Computed values

- 4H-SiC, pair made of a native C interstitial and an O interstitial defect (C_i–O_i), 4H polytype, charge -1, spin 1/2, about Cs symmetry, nucleus: C with 1 C at 1.41 Å, 1 O at 1.42 Å and 2 Si at 1.83 to 1.84 Å, part of the defect, 1.41 Å from the atom with the most spin: r2SCAN on HSE06 geometries (remark: in a test radical the isotropic part was over 25% off the all-electron value) ¹³C isotropic hyperfine parameter a_iso -1.21 MHz, dipolar part of the ¹³C hyperfine interaction, (A∥ − A_iso)/2 9.46 MHz